DFT results

HSE06 on r²SCAN geometries run on amorphous indium-gallium oxide (1:1 In:Ga), O atom (bonded to 1 In and 2 Ga; 3.19 Å from the defect) at an O vacancy holding two H (charge +2; as one H on metal and a hydroxyl; the missing O was bonded to 3 Ga; nearest metals Ga at 1.9 Å, Ga at 2.0 Å, Ga at 2.4 Å, In at 3.3 Å and Ga at 3.3 Å) (remark: such values missed their lab check; a learned potential made the glass) finished: oxygen-17 quadrupolar coupling C_Q = 3.96 MHz
rev-vdW-DF2//r²SCAN+rVV10 run on initially bare Au(111), after adsorbing 3.4 Cl per nm², removal of one surface atom as Au(g), 0.87 nm² cell (remark: not checked against measurements; an upper bound) finished: removal energy of the most easily removed site found, with surface species providing any ligands = 3.49 eV